Simulation summary

PBE run on NiAs-type NiBi (112̄0), 4.1 Å film finished: specific surface energy = 0.66 J/m2
LDA run on cubic perovskite BaMoO₃, neutral molybdenum vacancy, 35-atom cell finished: DOS within ~0.4 eV of E_F = 0.346 states/eV per atom
PBEsol run on tetragonal GaAl₆Sb₇ (space group I4̄m2, No. 119) finished: a-axis length = 4.362 Å, length of lattice vector c = 43.03 Å
PBE+D3(BJ) run on Mo4S3Se4Te (space group Cm), neutral Te-on-Se antisite (site 4 of 4), 24-atom cell finished: average outward displacement of the defect's nearest neighbors = 0.043 Å, greatest distance moved by any host atom = 0.054 Å
PBE run on chalcopyrite MgGeP₂ (110), 4.1 Å film finished: mean NN distance = 2.298 Å, slab thickness between the outermost nuclei = 2.986 Å, separation of the closest pair of atoms = 2.220 Å
GLLB-SC run on orthorhombic InGa₂PAs₂ (space group Imm2, No. 44) finished: theoretical bandgap energy = 1.07 eV
PBE run on Sn₂NBr, freestanding sheet finished: E_vac − E_CBM = 4.74 eV
LDA run on SnGe (space group P63mc), Ga substituting for Sn, 1 in 18 finished: DOS within ~0.4 eV of E_F = 0.110 states/eV per atom